DFT results

Al2PAs (R3m); GGA-PBE; hole mass (harmonic mean over directions): 0.285 m_e
M'-YTaO₄ (No. 13), at 5 GPa; BLYP; hole mass (harmonic mean over directions): 1.918 m_e
alpha-Na₂MoO₄, -1% uniaxial strain along [001]; LAK (remark: doubtful); hole mass (harmonic mean over directions): 7.172 m_e
GaB₃N₂As₂ (No. 25); LDA; hole mass (harmonic mean over directions): 0.281 m_e
Sc₃In₂N₅ (No. 166); GGA-PBE; hole mass (harmonic mean over directions): 0.409 m_e
Na2HgSiO4 (C2221); r²SCAN (remark: doubtful: two programs disagree under PBEsol); hole mass (harmonic mean over directions): 3.130 m_e
MgPb3Cd2O6 (P4mm), at 3 GPa; rev-vdW-DF2; hole mass (harmonic mean over directions): 1.098 m_e
HfZr₄O₁₀ (No. 139), -2.25% biaxial strain in the (001) plane; SCAN; hole mass (harmonic mean over directions): 0.724 m_e